Calculated properties

We ran r2SCAN+rVV10 on tetrakis(dimethylamido)hafnium adsorbed on a full inhibitor layer of (dimethylamino)dimethyl(octyl)silane (bound by SiMe2(nOct)(NMe2) → SiC12H28N* + ½ H2; 1.3 per nm²), less one molecule per cell, on clean copper (111) surface (supercell area of 1.48 nm²) and found that its shortest distance from the molecule's Hf to the surface's Cu is 3.19 Å, its shortest distance from the molecule's N to the surface's Cu is 2.08 Å, its height of the precursor's Hf above the undisturbed layer's top heavy atom is -1.6 Å and its net Bader charge of the adsorbed molecule is 0.04 e.